Computed values

| formula | case | functional | remark | result |
|---|---|---|---|---|
| amorphous SiO$_2$ surface with an OH density of 4.1 nm⁻² | reaction O-H* + Ru(EtCp)2 → O-Ru(EtCp)* + EtCpH (Ru(EtCp)2 = bis(ethylcyclopentadienyl)ruthenium) at a full inhibitor layer of 1,2,4-triazole (bound by triazole + OH* → C2H2N3* + H2O; 3.4 per nm²), less one molecule per cell,, 1.45 nm² surface unit cell | r2SCAN+rVV10 | one patch of a glass that a learned potential made; the slab has a lower form | Bader charge on the reacting O atom in the transition state -1.46 e; Bader charge on the reacting H atom in the transition state 0.45 e; Bader charge on the reacting Ru atom in the transition state 0.77 e; Bader charge on the reacting C atom in the transition state -0.19 e |
| Cu2O(100) with 5.6 bridging OH per nm² (a model of copper's native oxide) | reaction O-[C3H9Si]* + MoCl5 → O-MoCl4* + [C3H9Si]Cl at a full inhibitor layer of (dimethylamino)trimethylsilane (bound by SiMe3(NMe2) + H* → SiC3H9* + C2H7N; 2.8 per nm²), less one molecule per cell,, 1.43 nm² cell | r2SCAN+rVV10 | an unconfirmed saddle | Bader charge on the reacting O atom in the transition state -1.11 e; Bader charge on the reacting Si atom in the transition state 2.91 e; Bader charge on the reacting Mo atom in the transition state 2.04 e; Bader charge on the reacting Cl atom in the transition state -0.68 e |
| amorphous Al$_2$O$_3$ surface with an OH density of 7.2 nm⁻² | reaction O-H* + Mo(NtBu)2(NMe2)2 → O-Mo(NtBu)2(NMe2)* + HNMe2 (Mo(NtBu)2(NMe2)2 = bis(tert-butylimido)bis(dimethylamido)molybdenum) at a full inhibitor layer of bis(dimethylamino)dimethylsilane (bound by SiMe2(NMe2)2 + H* → SiC4H12N* + C2H7N; 1.8 per nm²), 1.11 nm² surface unit cell | r2SCAN+rVV10 | an unconfirmed saddle; one patch of a glass that a learned potential made; the slab has a lower form | Bader charge on the reacting O atom in the transition state -1.49 e; Bader charge on the reacting H atom in the transition state 0.56 e; Bader charge on the reacting Mo atom in the transition state 2.31 e; Bader charge on the reacting N atom in the transition state -1.21 e |
| amorphous HfO$_2$ surface with an OH density of 6.7 nm⁻² | reaction O-H* + HfCp2Me2 → O-Hf(C5H5)2Me* + CH4 (HfCp2Me2 = bis(cyclopentadienyl)dimethylhafnium) at a full inhibitor layer of butanethiol (bound by BuSH + OH* → C4H9S* + H2O; 3.3 per nm²), 1.19 nm² surface unit cell | r2SCAN+rVV10 | a spectator ligand has slipped on or left its metal; a surface atom is drawn up, over an unknown barrier; an unconfirmed saddle; one patch of a glass that a learned potential made | Bader charge on the reacting O atom in the transition state -1.26 e; Bader charge on the reacting H atom in the transition state 0.49 e; Bader charge on the reacting Hf atom in the transition state 2.26 e; Bader charge on the reacting C atom in the transition state -0.46 e |
| hydroxylated monoclinic ZrO2(-111), with 4.5 bridging OH per nm² | reaction O-H* + MoCl5 → O-MoCl4* + HCl at a full inhibitor layer of acetic acid (bound by AcOH + OH* → C2H3O2* + H2O; 4.5 per nm²), less one molecule per cell,, 1.33 nm² cell | r2SCAN+rVV10 | an unconfirmed saddle | Bader charge on the reacting O atom in the transition state -1.20 e; Bader charge on the reacting H atom in the transition state 0.62 e; Bader charge on the reacting Mo atom in the transition state 2.21 e; Bader charge on the reacting Cl atom in the transition state -0.71 e |